Within r2SCAN+rVV10, tetragonal Ni3Pt5Si8Ge8 (I4/mmm, No. 139) (remark: doubtful: it includes the strain energy of another functional's geometry) is found to have a mixing enthalpy with respect to P4/mmm NiSiGe and P4/mmm PtSiGe of 14.04 meV per atom.

Within PET-OMAD-S (machine-learned potential), Ta3Cu2Al3 (P3m1) is found to have a shear modulus (VRH average) of 47.70 GPa, a Young's modulus E in the Hill approximation of 126.9 GPa, an elastic stiffness constant C11 of 198.9 GPa, an elastic stiffness constant C12 of 127.7 GPa, an elastic stiffness constant C13 of 50.35 GPa and an elastic stiffness constant C33 of 264.7 GPa.